[TASK] silicon dangling bond with three carbon back bonds near the interface between SiO2 and the polar surfaces of 4H-SiC, at a depth of 0.8 Å in 4H-SiC, measured from interface 1 between its Si face (0001) and SiO2 (remark: one site in one model; shallow levels aren't counted): stable charge state in the p-type limit (EF at the top of the 4H-SiC valence band) = 1 e, equilibrium defect charge with EF aligned to the bottom of the conduction band of 4H-SiC = 0.00 e